DFT results

formula; symmetry; system; functional; result
RbKBrI; P4/mmm; S substituting for I, 1 in 8; DFT (PBEsol); "net μ_spin per cell 0.996 Bohr magnetons; highest spin magnetic moment among all atomic sites 0.491 Bohr magnetons"
K2Sn4SeS7; P1; -; DFT (PBEsol); atomic volume 29.1 Å3/atom